Computed values

crystal  symmetry  case  method  remark  result
Ba3SnO5  P-43m  on the lattice of Ba3GeO5  MACE-MPA-0 (machine-learned potential)  -  compression modulus 88 GPa
orthorhombic CH2ClI  Pna2_1, no. 33  -  PET-MAD-S 1.6+D3(BJ) (machine-learned potential)  without LO-TO splitting  highest-frequency Γ mode without LO–TO splitting 3200 cm^-1
trigonal Co8MoNb2Ta  P3m1, no. 156  -  HISS  doubtful: the cell isn't fully relaxed  volume per atom 13.6 Å3/atom
monoclinic InTlLaSbSe4  P2/m, no. 10  -  LDA  -  calculated bandgap energy 0.00 eV
HfNi7  P-6m2  -  r2SCAN  doubtful  compression modulus 200 GPa
tetragonal Rh2MnTi  P4/mmm, no. 123  -  PBEsol  not the ground state; doubtful  lattice constant c 3.334 angstrom
cubic SnSr3Se  Pm-3m, no. 221  -  vdW-DF2  -  Voigt–Reuss–Hill shear modulus 14.74 GPa; Young's modulus (Voigt–Reuss–Hill average) 37.13 GPa; C11 67.17 GPa; C12 5.01 GPa; C44 8.48 GPa; Voigt-Reuss-Hill Poisson ratio ν_VRH 0.260
orthorhombic PbCo2La2Ge3Si2  Ima2, no. 46  -  MACE-MPA-0 (machine-learned potential)  -  volume per atom 19.6 Å3/atom